Simulation summary

Crystal  Symmetry  Case  Method  Remark  Result
ZrTeS4  C2/m, #12  -  DFT-LDA  -  V/N 22.3 Å³/atom
LaYGa2Al2  P-3m1  -  DFT (PBEsol)  -  V/N 22.2 Å³/atom
Mg3Hg3Se2S4  Cm, #8  -  r²SCAN+SOC  doubtful: it includes the strain energy of another functional's geometry  heat of formation -0.90 eV/atom
phi-AgIn2  I4/mcm  -4.5% biaxial strain in the (110) plane  r2SCAN meta-GGA  without LO-TO splitting  highest Γ-point phonon frequency 202 cm^-1
W3Ti  Pmm2, #25  -  HSE06 hybrid DFT  -  V/N 16.0 Å³/atom
KCu3S2  P-3m1, #164  -  DFT (PBEsol)  without LO-TO splitting  highest Γ-point phonon frequency 438 cm^-1
In2Ge2ScGaSe6  C2, #5  -  r2SCAN meta-GGA  -  average of the 6 shortest interatomic distances from the Se site 2.901 Å
BeZnGe2As4  I-4, #82  uniaxial [110] strain of +1%, laterally clamped  r2SCAN meta-GGA  -  lowest zone-center optical phonon frequency (negative if imaginary) 91.07 cm^-1
Cd2Pb2SeS3  C2, #5  -  HSE06 hybrid DFT  -  calculated density 7.029 g/cm3; ⟨dNN⟩ 2.786 Å; unit cell dimension a 13.43 Å; b lattice parameter 4.094 Å; lattice constant c 7.122 Å; β (conventional cell) 100.6 deg
Ge7C  Amm2  +1.6% biaxial strain in the (001) plane  r²SCAN+D3(BJ)  -  V/N 20.2 Å³/atom
LaRh  P21/m, #11  -  HSE12+SOC  -  V/N 23.5 Å³/atom
Nb4VC2N3  P-6m2  -  HSE06 hybrid DFT  -  N(E) within ~0.2 eV of EF 0.362 states/eV per atom
Ba3La3AlGa2Si3  C2, #5  -  mBEEF  doubtful: it includes the strain energy of another functional's geometry  heat of formation -0.51 eV/atom
LaCuAl  Imm2, #44  -  optB88-vdW  -  N(E) within ~0.4 eV of EF 0.707 states/eV per atom
Hf2Pd  I4/mmm  -  HSE06 hybrid DFT  without LO-TO splitting  highest Γ-point phonon frequency 173 cm^-1
RbScO2  P63/mmc, #194  uniaxial strain ∥ [1-100]: -2%  WC  -  calculated Eg^dir 3.801 eV
InGa5P5Sb  P3m1, #156  under biaxial strain of +1.2% in the (0001) plane  GFN1-xTB (tight binding)  -  E_strained − E_unstrained 3.018 meV atom⁻¹; mean in-plane normal stress in the tension-positive convention 1.659 GPa
4Hb-tantalum disulfide  -  +1% biaxial strain parallel to (0001), zero out-of-plane strain  MVS  -  N(E) within ~0.4 eV of EF 0.520 states/eV per atom
CsK3Cl4  Cmmm, #65  +4.5% biaxial strain parallel to (010), zero out-of-plane strain  DFT (PBEsol)  without LO-TO splitting  highest Γ-point phonon frequency 150 cm^-1
Ni2CuIn4  I4/mmm  -  HSE06 hybrid DFT  -  lowest zone-center optical phonon frequency (negative if imaginary) 37.07 cm^-1
Au2AgGa  P4/mmm, #123  -  PET-OMat-S (machine-learned potential)  -  lowest zone-center optical phonon frequency (negative if imaginary) 49.17 cm^-1
Nb2Ti2CN2  Imm2, #44  -  PET-MAD-S 1.6 (machine-learned potential)  -  G_VRH 128.8 GPa; E_Hill 326.2 GPa; Poisson's ratio νH in the Hill approximation 0.266; longitudinal wave speed cL in a polycrystal 7.842 km/s; vt (polycrystal) 4.427 km/s; Debye temperature derived from elastic moduli 647.5 K
BaSr2TiSn2O9  P3m1  -  DFT (PBEsol)  doubtful: the cell and its end members may not have kept one structure  mixing enthalpy with respect to P-3m1 Ba3TiSn2O9 and P-3m1 Sr3TiSn2O9 1.611 meV atom⁻¹
Cs3SeO4F  P-43m  on the lattice of Cs3TeO4F  HSE06 hybrid DFT  -  calculated bandgap 5.71 eV